Computed values

At the r2SCAN level, a neutral Y-site vacancy (next to 3 Sc and 9 Y) in rhombohedral Sc2 Y3 (R-3m) (35-site supercell) shows a density of states within about 0.4 eV of the Fermi energy of 1.655 states/eV per atom. At the PBEsol level, a neutral Pt interstitial in Sr4PtAg (P4/mmm) (24-atom cell, from the pure elements) shows a formation energy E_f of -1.74 eV. At the PBEsol+DMFT level, a Na-for-Nb substitution (site 1 of 3) in tetragonal Ba1 Nb7 O9 (P4/mmm) (on 1 of 14 sublattice sites) shows a highest long-lived on-site d-electron moment in the paramagnetic (PM) phase of 0.101 Bohr magnetons and a max. instantaneous d moment of 1.562 Bohr magnetons. According to v2-sregTM, a C-for-N substitution in tetragonal Al1 Mg1 N1 Y2 (P4/mmm) (on 1 of 8 sublattice sites) has a density of states within about 0.4 eV of the Fermi energy of 0.292 states/eV per atom. According to HSE06, the (10-10) surface of Mg2Ir3Sb (P-3m1) (15.3 Å film) has a WF of 4.21 eV. At the r2SCAN level, neutral antisite Al on the P sublattice (site 2 of 6) in trigonal Al2 Ga1 P3 (P3m1) (48-site supercell) shows a theoretical gap between the highest occupied and lowest unoccupied levels of 0.000 eV. At the optB86b-vdW level, the (110) surface plane of cubic Hf1 Ir2 Zn1 (Fm-3m) (11.0 Å thin film) shows a theoretical band gap E_g of 0.00 eV. According to HSE06, monoclinic Au5 Sc1 (C2/m) has a theoretical band gap E_g of 0.00 eV. At the LDA level, a neutral Sb interstitial in In5GaP4Sb2 (Cm) (36-atom cell, from the pure elements) (remark: doubtful: it includes the strain energy of another functional's geometry) shows a formation energy E_f of 1.84 eV. At the LDA level, an As-for-Sb substitution in cubic Cu3 Sb4 Y3 (I-43d) (on 1 of 16 sublattice sites) (remark: doubtful: it includes the strain energy of another functional's geometry) shows a substitution energy of -0.13 eV. According to HSEsol, rhombohedral Hf1 N5 Nb1 Zr3 (R3m) has a density of states within about 0.4 eV of the Fermi energy of 0.280 states/eV per atom. At the rVV10 level, a two-dimensional (2D) nanosheet of trigonal Co1 Nb1 Te2 (P3m1) (layer count 1) (remark: doubtful) shows an IP of 4.92 eV. At the rVV10 level, an Al-for-Se substitution (site 2 of 3) in monoclinic Hf1 Se3 (P2_1/m) (on 1 of 24 sublattice sites) shows a density of states within about 0.4 eV of the Fermi energy of 0.188 states/eV per atom. At the PBEsol level, the (311) surface plane of Cu3Au-type PtNi3 (5.4 Å thin film) shows a density of states within about 0.2 eV of the Fermi energy of 1.685 states/eV per atom, a spin polarisation in the vicinity of the Fermi level of -66.89 % and a maximum spin magnetic moment on a single atom of 0.828 Bohr magnetons. At the LDA level, Hg substituting for Ga in Ca3Pt4Ga4 (I-42m) (1 in 12) (remark: doubtful: it includes the strain energy of another functional's geometry) shows a substitution energy of 0.79 eV. According to MACE-MPA-0 (machine-learned potential), a neutral B interstitial defect in tetragonal Ca3 Pd2 (P4/mbm) (in the calcium-rich limit, using a cell of 30 atoms) has a formation energy E_f of 1.24 eV. According to optB88-vdW, an Ag-for-Ni substitution in monoclinic Ge2 Ni1 Si2 Ti3 (Pm) (on 1 of 4 sublattice sites) (remark: doubtful: it includes the strain energy of another functional's geometry) has a substitution energy of 1.37 eV. At the r2SCAN level, the (100) surface plane of monoclinic Ba1 Co1 Cu1 F6 (C2) (8.4 Å thin film) (remark: doubtful: it includes the strain energy of another functional's geometry) shows a surface formation energy of 0.44 J/m^2. At the LDA level, a (100) film of W3MoC4 (about 7 Å thick ({11-20} on the underlying hexagonal axes), with Cr for the outermost Mo) (remark: doubtful) shows a WF of 4.54 eV. According to r2SCAN, orthorhombic Co1 Fe4 Mn2 Ni1 Pd4 (Pmm2) (remark: doubtful: it relaxed to a cell whose proportions differ from the given one's by over 8%) has a net magnetization of 2.06 μ_B/atom. At the HISS level, NaLaTl2I6 (R3) shows a theoretical largest spacing between adjacent energy levels near the Fermi level of 4.369 eV and a theoretical gap between the highest occupied and lowest unoccupied levels of 4.369 eV. At the HSE06 level, a Sn-for-Al substitution in tetragonal Al2 N3 Sc1 (I-4m2) (on 1 of 10 sublattice sites) (remark: doubtful) shows a net spin magnetization integrated over the cell of 0.000 Bohr magnetons and a maximum spin magnetic moment on a single atom of 0.000 Bohr magnetons. According to r2SCAN, a Ge-for-Si substitution in monoclinic Au1 La1 Si1 Zn2 (C2) (on 1 of 5 sublattice sites) has an a-axis length of 6.057 angstrom, a b of 10.61 angstrom, a c-axis lattice parameter of 4.268 angstrom, a mean dopant-site bond length (CN = 5) of 2.600 angstrom and a change in average atomic volume of 0.581 %. According to rev-vdW-DF2, a B-for-Te substitution in A15 Nb3Te (on 1 of 8 sublattice sites) has a density of states within about 0.4 eV of the Fermi energy of 0.521 states/eV per atom.